Computed values

Formula & Space group & Functional & Long-wavelength refractive index & Clamped-ion dielectric permittivity ε(∞) & Refractive index at a wavelength of 589 nm & Optical anisotropy Δn in the long-wavelength limit & Optical anisotropy Δn (589 nm) & Reciprocal dispersive power \\
\hline
monoclinic Gd(SO₃)F & P2₁/m & r2SCAN shifted to the HSE06 gap & 1.60 & 2.57 & 1.61 & 0.130 & 0.137 & 67 \\